- MoOF$_{4}$* → MoOF$_{3}$* + F* on Mo(110): r²SCAN+rVV10//rev-vdW-DF2 (remark: this method puts whole depositions too far uphill) reaction energy E$_{rxn}$, non-interacting separate adsorbates -0.57 eV
- otherwise H-covered Si(110), reaction CH3* + H* → CH4(g) (recombinative desorption) at two top atoms that surface each other across a trough (Si-CH3 and Si-H), 1.25 nm² cell: RPBE//r²SCAN+rVV10 (remark: not checked against measurements) ΔE$_{rxn}$ (separated products) 1.48 eV, ΔE$_{rxn}$ (adsorbed products, before desorption) 1.53 eV, desorption energy of the gaseous product -0.05 eV
- clean (0001) facet of Ru, reaction [C4H9N]H* + HfCp(NMe2)3 → [C4H9N]Hf(C5H5)(NMe2)2* + HNMe2 (HfCp(NMe2)3 = (cyclopentadienyl)tris(dimethylamido)hafnium) at a full inhibitor layer of butylamine (bound by BuNH2 → C4H10N* + ½ H2; 2.5 per nm²), 1.57 nm² cell: r²SCAN+rVV10 (remark: not checked against measurements) adsorbed-product state energy with respect to the isolated reactants -0.14 eV
- CH$_{3}$C(CH$_{3}$)OH* → CH$_{3}$C(CH$_{3}$)O* + H* on Ni(111): rev-vdW-DF2 (remark: not checked against measurements) reaction energy E$_{rxn}$, non-interacting separate adsorbates -0.54 eV